Calculated properties

AuAgCl4 (C2/c, monoclinic), +2% isotropic strain within the (001) plane by rVV10 -> lowest optical-branch frequency at the BZ center (negative for an imaginary mode) 27.41 cm^-1